{"compound": "Ga2K2Sb2O7", "space_group": "P-3m1", "method": "the Bethe-Salpeter equation (on r2SCAN's bands)", "total oscillator strength of the first bright exciton [per nm³]": 4.31, "height of the lowest singlet exciton above the lowest triplet [meV]": 646.4, "best-polarised oscillator strength of the first bright exciton [per nm³]": 6.5, "binding energy of the lowest singlet exciton by the Bethe-Salpeter equation [eV]": 1.044, "height of the first bright exciton above the lowest singlet [meV]": 0.000}